{"formula": "isolated neutral O–Ge diatomic system", "case": "lowest state found, a positive value means Ge is the positive end of the dipole", "xc": "scalar-relativistic r2SCAN", "dipole moment with the atoms 0.15 Å apart [D]": -4.58, "dipole moment with the atoms 0.2 Å apart [D]": -3.81, "dipole moment with the atoms 0.25 Å apart [D]": -2.94, "dipole moment with the atoms 0.3 Å apart [D]": -0.72, "dipole moment with the atoms 0.35 Å apart [D]": 2.32, "dipole moment with the atoms 0.4 Å apart [D]": 3.05}
{"formula": "amorphous InGaZnO4 of low density (4.75 g/cm³)", "case": "In atom (bonded to 6 O at 2.09 to 2.41 Å), defect-free, quenched sample 6", "xc": "r2SCAN meta-GGA", "remark": "such values missed their lab check, which had only other elements; a learned potential made the glass", "indium-115 quadrupolar coupling C_Q [MHz]": 242, "asymmetry η_Q of the quadrupole coupling tensor": 0.89}
{"formula": "3C-SiC", "sg": "F-43m", "case": "vanadium (V, which isn't a vacancy) on Si's site, with the pure elements as reservoirs", "xc": "r2SCAN with HSE06 band edges", "remark": "not checked against measurements", "formation energy with the Fermi level at midgap [eV]": 1.63, "energetically most favorable charge state, Fermi level halfway between VBM and CBM [e]": 1}
{"formula": "body-centered cubic Mo", "case": "vacancy-mediated gallium diffusion on the molybdenum sublattice, path: the lowest for long-range travel", "xc": "DFT (PBEsol)", "remark": "this method missed its lab check", "energy barrier to migration with the cell volume changed hydrostatically by -1.5% [eV]": 1.443, "energy barrier to migration with the cell volume changed hydrostatically by +1.5% [eV]": 1.461, "activation energy for migration in the most favorable orientation, (110) biaxial strain of -2% [eV]": 1.342, "activation energy for migration in the most favorable orientation, (110) biaxial strain of +2% [eV]": 1.352, "E_m under [100] uniaxial stress at -1% strain (most favourable orientation) [eV]": 1.430, "E_m under [100] uniaxial stress at +1% strain (most favourable orientation) [eV]": 1.429}
{"formula": "TiN(111) with a complete O monolayer at the would-be N positions and 1/3 ML of H bound to O", "case": "surface O atom (bonded to 3 Ti; 0.1 Å below the adsorbate-free surface's top heavy atom) beside reacted NH2 (turned into NH3 (with H from the slab, with no bond to the surface)), surface coverage 1.08 nm⁻²", "xc": "RPBE ΔSCF on r2SCAN+rVV10 geometries", "remark": "its lab check passed, but had no case like this; an idealized termination; other products may be lower", "oxygen 1s electron binding energy below the Fermi level after calibration against a single experimental peak [eV]": 529.97}
{"formula": "aminated (001) surface of monoclinic HfO2 with 3.8 bridging NH2 and 3.8 bridging OH groups per nm²", "case": "surface O atom (bonded to 2 Hf; accepting an H bond from O; 0.4 Å below the surface's top heavy atom; one of 4 alike)", "xc": "r2SCAN ΔSCF on r2SCAN+rVV10 geometries", "remark": "its lab check passed, but had no case like this; the surface is metastable, as it has a lower form", "O 1s photoelectron peak position on a vacuum-referenced binding-energy scale calibrated with one experimental line [eV]": 534.07, "O 1s chemical shift referenced to the substrate's own O 1s line [eV]": -0.64, "O 1s BE shift from the substrate line (initial-state part only) [eV]": -0.74, "final-state term of ΔE_B(O 1s) relative to the substrate peak [eV]": 0.10}
{"formula": "OH-terminated α-cristobalite SiO2(101), 4.9 single SiOH/nm²", "case": "reaction O-Hf(NEtMe)2(OH)* + H2O → O-Hf(NEtMe)(OH)2* + HNEtMe (co-reactant's ligand exchange; following O-H* + Hf(NEtMe)4 → O-Hf(NEtMe)3* + HNEtMe and then O-Hf(NEtMe)3* + H2O → O-Hf(NEtMe)2(OH)* + HNEtMe; the grafted Hf is bonded to one O and one OH of the surface), slab model with a 1.63 nm² lateral cell", "xc": "r2SCAN+rVV10", "R(H-N) in the transition-state geometry, new bond [Å]": 1.41, "R(Hf-O) in the transition-state geometry, new bond [Å]": 2.33, "TS bond length of the O–H bond that is cleaved [Å]": 1.15, "TS bond length of the Hf–N bond that is cleaved [Å]": 2.17, "lower bound on the imaginary frequency of the transition state [cm⁻¹]": 730}
{"formula": "In-Ga-Zn oxide (amorphous, 3:1:2 metal atomic ratio)", "case": "O atom (bonded to 3 In; 3.59 Å from the defect) at interstitial H (charge -1; as a hydroxyl; nearest metals In at 2.3 Å, In at 2.4 Å, In at 2.4 Å, In at 2.8 Å and In at 2.9 Å)", "xc": "HSE06 on r2SCAN geometries", "remark": "such values missed their lab check; a learned potential made the glass; it may ionize in a larger cell; metals trap two of the electrons, and in HSE06 such forms are almost never as stable as charge +1", "¹⁷O quadrupole coupling C_Q (eQV_zz/h) [MHz]": 5.66}
{"formula": "ionization of the monoanion [WO2(C2O4)(OH)(H2O)]⁻ to the dianion [WO2(C2O4)(OH)2]²⁻ and H⁺ in aqueous media", "case": "ligand, in any protonation state: oxalate", "xc": "r2SCAN-D4/SMD//B3LYP-D4 with no outer waters and a literature proton hydration energy", "remark": "the same calculation in ωB97M-V/SMD missed its lab check; the method's mean absolute error on like measurements is 4.0 log units", "acidity constant pK_a at 25 °C": 4.4}
{"formula": "bare Si(100) in the p(2×2) buckled-dimer reconstruction", "case": "W atom (bonded to 6 C) of intact adsorbed W(CO)6, surface coverage 0.85 nm⁻²", "xc": "r2SCAN ΔSCF on r2SCAN+rVV10 geometries", "remark": "its lab check passed, but had no case like this; its calibration, in a metal, may not carry over; at best metastable, as a reacted form is lower; less sure for a transition metal in a compound", "W 4f7/2 core-level binding energy (CLBE, from the surface's pre-adsorption vacuum level, aligned to one measured peak) [eV]": 36.75}
{"formula": "non-polar orthorhombic Pbcn polymorph of Hf0.5Zr0.5O2 with 6.25 cat.% Sn and uncompensated vacancies on 1.56% of O sites", "case": "σ = 0, single SQS configuration, Hf15Zr15Sn2O63", "xc": "DFT (PBEsol)", "remark": "not checked against measurements", "smallest of the three pseudocubic lattice parameters [Å]": 4.946, "length of the middle pseudocubic axis [Å]": 5.195, "longest pseudocubic axis [Å]": 5.682}
{"formula": "bare, unpassivated (0001) surface of the α polymorph of Al2O3", "case": "F atom (bonded to C, and to Al of the surface) of intact adsorbed hexafluorobutadiene, surface coverage 0.73 nm⁻²", "xc": "HSE06 ΔSCF on r2SCAN+rVV10 geometries", "remark": "its lab check passed, but had no case like this", "F 1s core-level binding energy (CLBE, from the surface's pre-adsorption vacuum level, aligned to one measured peak) [eV]": 693.37}
{"formula": "OH/NH-covered β-Si3N4(0001), with 6.0 OH nm⁻² and 6.0 NH nm⁻²", "case": "reaction MoF6 → MoF5* + F* (opening one of the surface's Si-N bonds), cell footprint 1.50 nm², gas pressure set to 10 Pa", "xc": "transition-state theory on rev-vdW-DF2//r2SCAN+rVV10", "remark": "this method missed its lab check on sticking probabilities; a lower path may exist; includes a surface proton's move; other bonds change too; the product can fall back, so it assumes a further step that takes 1 s; the slab has a lower form; with estimated vibrations", "log10 of the site-normalized net reaction rate in s⁻¹ at 150 °C, with competing channels neglected": -27.7, "log10 of the site-normalized net reaction rate in s⁻¹ at 250 °C, with competing channels neglected": -24.0, "log10 of the site-normalized net reaction rate in s⁻¹ at 350 °C, with competing channels neglected": -22.2, "log10 of the site-normalized net reaction rate in s⁻¹ at 450 °C, with competing channels neglected": -20.9}
{"formula": "MoSi2", "sg": "#139", "case": "freestanding 1.36 nm thick membrane with (110) surface orientation, made, 6 ML, T = 300 K, I ∥ [1-10]", "xc": "r2SCAN meta-GGA", "remark": "not checked against measurements", "Sharvin conductance per unit width [G₀/nm]": 5.28, "ballistic electrical conductance divided by cross-section area [×10¹⁵ S/m²]": 0.301, "conductance per unit cross section relative to bulk in the ballistic limit": 2.67, "CRTA conductivity divided by the bulk value at identical τ": 1.79}
{"formula": "reaction CoH(tmeda)Cl* + H* → Co(tmeda)Cl* + H2* on Al/Co-terminated CoAl(110)", "case": "tmeda: tetramethylethylenediamine", "xc": "harmonic transition-state theory on r2SCAN+rVV10//rev-vdW-DF2", "remark": "the same calculation in rev-vdW-DF2 missed its lab check on barriers; the energy of spin polarization is rev-vdW-DF2's; the program warned about an electronic state; may be too high, as its change with spin is borrowed; the slab's lower magnetic state isn't used", "log10 of the forward reaction rate per site in s⁻¹ at unit coverages and 200 °C": -7.9, "log10 of the forward reaction rate per site in s⁻¹ at unit coverages and 300 °C": -4.1, "log10 of the forward reaction rate per site in s⁻¹ at unit coverages and 400 °C": -1.4}
{"formula": "monoclinic ZrO2", "sg": "P21/c", "case": "vacancy of O next to interstitial H, charge -2, spin 1/2, on the O site with 4 Zr at a mean 2.21 Å, about C1 symmetry, nucleus: Zr with 1 H at 1.98 Å and 6 O at 2.12 to 2.31 Å, 3.28 Å from the atom with the most spin", "xc": "HSE06 hybrid DFT", "remark": "not checked against measurements", "⁹¹Zr nuclear quadrupole coupling constant (NQCC) [MHz]": -15.5, "asymmetry of the EFG tensor": 0.59}
{"formula": "ferroelectric orthorhombic (Pca2_1) Hf0.25Zr0.75O2 with 4.69% uncompensated oxygen vacancies (per O site)", "case": "σ = 0, single SQS configuration, Zr24Hf8O61", "xc": "DFT (PBEsol)", "remark": "not checked against measurements", "a-axis lattice constant [Å]": 5.247, "b lattice parameter [Å]": 5.045, "lattice parameter c [Å]": 5.032}
{"formula": "reaction [Ni(H2O)6]²⁺ + CH4N2O ⇌ [Ni(CH4N2O)(H2O)5]²⁺ + H2O in aqueous solution", "case": "ligand, in any protonation state: urea", "xc": "PBE0-D3(BJ)/SMD//B3LYP-D4 with 12 explicit outer waters", "remark": "the same calculation in ωB97M-V/SMD missed its lab check; the method's mean absolute error on like measurements is 2.2 log units; a structure keeps a stray imaginary mode", "common logarithm of the equilibrium binding constant at 25 °C": 1.4}
{"formula": "regular O atom near the interface of amorphous Al2O3 on β-Ga2O3(-201)", "case": "1.4 Å into the amorphous Al2O3 from interface 1, total charge +1, reaction: O-H → H on another O, sought towards the channel's middle", "xc": "HISS", "remark": "one path at one site in one model; not checked against measurements", "ΔE‡ (forward) [eV]": 0.41, "E_a,rev [eV]": 0.67, "energy difference between final and initial states, E_f − E_i [eV]": -0.26}
{"formula": "amorphous In-Ga-Zn oxide (In:Ga:Zn = 2:2:1)", "case": "Zn atom (bonded to 4 O; 2.60 Å from the defect) at interstitial H (charge +1; as a hydroxyl; nearest metals Zn at 2.3 Å, In at 2.5 Å, Zn at 2.6 Å, In at 2.6 Å and In at 2.8 Å)", "xc": "HSE06 on r2SCAN geometries", "remark": "such values missed their lab check; a learned potential made the glass", "electric quadrupole interaction constant C_Q(⁶⁷Zn) [MHz]": 28.3}
{"formula": "diamond-structure Ge (Fd-3m) in which N replaces 1.56% of the atoms (N_N = 6.8×10²⁰ cm⁻³)", "case": "periodic dopants in charge state q = 0, undoped lattice parameters from r2SCAN", "xc": "r2SCAN meta-GGA", "mean normal strain (ε_xx + ε_yy + ε_zz)/3 on freeing the cell [%]": -0.482, "fractional lattice constant change divided by dopant number density [Å^3]": -7.05}
{"formula": "SiHN(C(CH3)(NCH(CH3)2))(CH(CH3)2)* → iPr-amd* + SiH* on Co(0001)", "case": "iPr-amd: N,N'-diisopropylacetamidinate", "xc": "harmonic transition-state theory on rev-vdW-DF2", "remark": "this method missed its lab check on barriers", "log10(k_1/s⁻¹), forward step, T = 200 °C": 9.2, "log10(k_1/s⁻¹), forward step, T = 300 °C": 9.7, "log10(k_1/s⁻¹), forward step, T = 400 °C": 10.1, "lg(k_rev/s⁻¹) at 300 °C, site-normalised, unit coverages": 8.5}
{"formula": "gas-phase DEA reaction ZrCl2I + e⁻ → ZrCl2⁻ + I", "xc": "B2GP-PLYP-D3(BJ)//ωB97X-D3(BJ)", "remark": "not checked against measurements; includes a large, rough spin-orbit shift", "thermochemical threshold at 0 K [eV]": 2.43}
{"formula": "single Al atom on freestanding 1H-TaS2 monolayer with one S vacancy in the top S layer", "xc": "rev-vdW-DF2", "remark": "the same calculation in r2SCAN+rVV10 missed its lab check", "E_b at the lowest-energy site, relative to the free atom (positive = bound) [eV]": 3.28, "energy at the penetration transition state, referenced to the free atom [eV]": -0.29, "energy at the most stable site relative to bulk Al [eV]": 0.06, "formation energy of the pass-through transition state, referenced to bulk Al [eV]": 3.05, "energy of the lowest-energy site referenced to the adatom on the pristine sheet [eV]": 0.15, "ΔE_TS for passing through the sheet (ref. adatom on pristine sheet) [eV]": 3.14}